Calculated properties

Compound	Symmetry	Theory	Volume-specific absorption cross-section σ_abs/V of a small sphere in H₂O (400–700 nm) [μm²/μm³]	Volume-specific absorption cross-section σ_abs/V of a small sphere in H₂O (700–1350 nm) [μm²/μm³]
Ta4AuGaC2	P-6m2	r²SCAN	13	4.3
monoclinic Ni3RhAs8	P2/m, monoclinic	r²SCAN	9.0	3.9
orthorhombic Sc2RhCuAl4	Amm2, orthorhombic	r²SCAN	17	5.0
monoclinic pentacopper silicide	Cm, monoclinic	r²SCAN	18	3.4
Sr2CoReO6	R-3	r2SCAN+U	6.7	0.53
MgAu3In	P21/m	r²SCAN	18	3.1
CeAu3Al7	R-3c	r²SCAN	11	3.4
orthorhombic MoFe2B4	Immm, orthorhombic	r²SCAN	12	4.5
orthorhombic Ti3V2Mo3	Immm, orthorhombic	r²SCAN	12	4.1
orthorhombic Zr2NiPd	Amm2, orthorhombic	r²SCAN	14	5.1
monoclinic nickel disulfide	P21/c, monoclinic	r2SCAN+rVV10	11	3.7
tetragonal NiAu6Zn	P4/mmm, tetragonal	r²SCAN	24	3.5
orthorhombic ZrAl5	Cmmm, orthorhombic	r²SCAN	9.4	3.4
tetragonal ZrTi3Mn2	P4/mmm, tetragonal	r²SCAN	11	4.6
monoclinic AuZn2Ga	P21/m, monoclinic	r²SCAN	9.9	3.1
cubic Ra2CaReO6	Fm-3m, cubic	r²SCAN	0.32	0.44